Simulation summary

DFT-r2SCAN gives RhC₆N₆H₃ (P3̄1m) an enthalpy of formation of 0.22 eV atom⁻¹.